Computed values

At the r²SCAN+rVV10 level, Cd$_2$STe (Amm2) shows a crystal density of 6.143 g cm⁻³, a mean nearest-neighbour distance of 2.715 Å, a cell parameter a of 3.992 Å, a b lattice parameter of 3.930 Å, a c-axis lattice parameter of 13.25 Å and a mean first-shell distance at the Cd site of 2.813 Å. At the DFT-PBEsol level, RbY$_2$TlSe$_4$ (P$\bar{6}$m2) ((11$\bar{2}$0) plane strained biaxially by +1%) shows an atomic volume of 29.0 Å³ per atom.